Simulation summary

tetragonal SrCuPtGe2 (I-4m2) | PET-OMat-S (machine-learned potential) | second-order elastic constant C44 7.24 GPa | Hill-averaged Poisson ratio 0.395 | longitudinal sound velocity v_l (polycrystalline) 3.416 km s⁻¹ | polycrystalline transverse sound velocity 1.423 km s⁻¹ | Debye temperature from elastic constants 177.2 K
rhombohedral MgMnC2O6 (R-3), biaxial ε_∥ = -1%, (10-10) plane | M08-SO | largest local spin magnetic moment μ_spin 4.595 μB
cubic ScAu5 (F-43m) | SCAN | atomic volume 18.2 A^3/atom
WCu2Ag (P4/mmm) | r2SCAN+SOC | atomic volume 14.0 A^3/atom
tetragonal SrAg5Cd (I-4m2) | PBEsol (remark: without LO-TO splitting) | highest-frequency Γ mode without LO–TO splitting 194 cm⁻¹
Mg2ZnSSe2 (Cmc21) | TPSS (remark: doubtful: it includes the strain energy of another functional's geometry) | ΔE_f -1.15 eV atom⁻¹
orthorhombic Sr2HfS4 (Pbam) | PET-OMAD-S (machine-learned potential) | frequency of the lowest Γ-point optical mode (negative values denote imaginary frequencies) 24.93 cm⁻¹
tetragonal YBiO2I2 (P4mm), (001) biaxial strain, ε_∥ = +3%, ε_⊥ = 0 | HSE06+D3(BJ) | calculated E_g (direct) 2.885 eV | energy difference ΔE with respect to the unstrained lattice 20.23 meV per atom | average of the two in-plane principal stresses (tension taken as positive) 4.414 GPa
hexagonal Ni2Si3 (P6_3/mmc) | rMS-RPBEl | atomic volume 12.9 A^3/atom
tetragonal MgAl2Se4 (I-42m) | HSE06 | calculated band gap 3.06 eV
Sn2WMoS8 (P3m1) | rVV10 | frequency of the lowest Γ-point optical mode (negative values denote imaginary frequencies) -42.81 cm⁻¹
rhombohedral strontium zinc oxide (SrZnO2) (R-3m) | PBEsol | ε_s 42.8